DFT results

r2SCAN+rVV10 run on AuInMoS₄ [P2] finished: volumetric mass density = 5.58 g cm⁻³, signed distance to the hull of all other phases (positive above) = 56 meV per atom, cohesive energy per atom = 4.20 eV per atom